PtPd5As in P4/mmm, Vac_{Pd}^× defect (11-fold site), 28-atom cell, from the pure elements by PET-MAD-S 1.6 (machine-learned potential) => defect formation energy 1.19 eV
NbCo4Pt in F-43m, neutral Pt vacancy, 24-atom cell, from the pure elements by r²SCAN => defect formation energy 3.20 eV
CdZn3S2Te2 in Pm, Te_{Cd}^× defect, 32-atom cell, from the pure elements by GAM (remark: doubtful: it includes the strain energy of another functional's geometry) => defect formation energy 2.50 eV
In4Ga2As3Sb3 in Pm, Vac_{As}^× defect (site 3 of 3), 24-atom cell, from the pure elements by LDA (remark: doubtful: it includes the strain energy of another functional's geometry) => defect formation energy 2.45 eV